crystal, space group, system, functional, remark, result
Ga₅P₄As, R3m, -, PBEsol, without LO-TO splitting, highest-frequency Γ mode without LO–TO splitting 378 cm-1
LuH2Se2Cl, P21/m, -, ωB97X, -, calculated Eg 7.39 eV
Li₂InAlSeS₃, P1, -, r²SCAN, without LO-TO splitting, highest-frequency Γ mode without LO–TO splitting 430 cm-1
SrRuIrSe₆, P312, -, WC, -, calculated Eg 0.00 eV
NaLiTe, P4/nmm, -, PET-OMAD-S (machine-learned potential), -, K0 24 GPa
Ba4Hg2BiAsSb2, Pm, -, HSE03, -, calculated Eg 0.30 eV
CoPtSi4, P4/mmm, at 12 GPa, r²SCAN, -, lattice parameter along the a axis 3.728 Å; cell parameter along the c axis 5.729 Å; density 7.640 g/cm³; average nearest-neighbor distance ⟨dNN⟩ 2.296 Å; shortest center-to-vertex distance in the Pt coordination polyhedron 2.440 Å; maximum first-shell bond length around platinum 2.440 Å
AgZr3, I4/mmm, -, r²SCAN, without LO-TO splitting, highest-frequency Γ mode without LO–TO splitting 188 cm-1
Ca₃CoC₄, C2/m, +1% biaxial strain in the (100) plane, PET-OMat-S (machine-learned potential), doubtful: it relaxed to a cell whose proportions differ from the given one's by over 8%; without LO-TO splitting, highest-frequency Γ mode without LO–TO splitting 1632 cm-1
RbYS₂, P-3m1, on the lattice of RbScS2, MS2, -, calculated minimum direct band gap 2.954 eV
CuGaBr₄, I-4, -, PET-OMAD-S+D3(BJ) (machine-learned potential), -, C44 16.06 GPa; Poisson's ratio (Voigt–Reuss–Hill average) 0.272; longitudinal acoustic velocity (polycrystalline average) 2.604 km s⁻¹; transverse sound velocity vt of the polycrystalline aggregate 1.456 km s⁻¹; θD from the mean sound velocity 163.3 K
Sc₂O₂S, P-3m1, "+3% biaxial strain in the (0001) plane, other dimensions held", mBJ, -, calculated Eg 2.99 eV
MoO2I2, Cc, on the lattice of MoO2Br2, r2SCAN+rVV10, -, calculated minimum direct band gap 0.529 eV
BeZnS2, P-4m2, -3% biaxial strain in the (001) plane, PBEsol, -, lowest Γ-point phonon frequency excluding acoustic modes (imaginary reported as negative) 140.4 cm-1
Ga₇NAs₆, R3m, -, PET-OMat-S (machine-learned potential), -, average volume per atom 22.1 Å³ per atom
NaAuI₂, P6₃/mmc, -, PBEsol, -, K0 10 GPa